Computed values

Crystal, Case, Functional, Ground-state QTAIM charge of Ti [e], Bader charge of Ti with the core hole (hole charge included) [e]
"fluorinated anatase TiO2(101), with 5.2 terminal F and 5.2 bridging F per nm²", "surface Ti atom (bonded to 2 F and 4 O, and to O of the adsorbate; 1.5 Å below the adsorbate-free surface's top heavy atom) beside intact adsorbed MeOH, coverage 0.86 per nm²", r²SCAN on r²SCAN+rVV10 geometries, 2.38, 2.17